HSE06 (partly with r2SCAN force constants) + T-matrix and Boltzmann transport gives the Znᵢ defect in zincblende InAs (F4̄3m) (charge +2, defect conc. 1E20 cm-3, w/o free-carrier scattering) (remark: the same calculation in r2SCAN missed its lab check on dopants that give free carriers; the defect's scattering is probably a little low) a κL at 200 K of 23.3 W/m·K, a κL at 400 K of 12.7 W/m·K and a κL at 600 K of 8.59 W/m·K.